Simulation summary

We ran dielectric-dependent PBE0 on amorphous Si0.8Sc0.2O1.63N0.18 on 4H-SiC (remark: a learned potential made the glass) and found that its calculated insulator gap is 7.42 eV.
We ran dielectric-dependent PBE0 on a film of Y0.6Ge0.4O1.7 on 4H-SiC (remark: a learned potential made the glass) and found that its calculated insulator gap is 5.76 eV.
When amorphous La0.6Al0.4O1.5 on 4H-SiC is calculated with dielectric-dependent PBE0 (remark: a learned potential made the glass), the calculated insulator gap is 5.97 eV.
When a film of Ta2O5 on GaN is calculated with dielectric-dependent PBE0 (remark: a learned potential made the glass), the calculated insulator gap is 5.68 eV.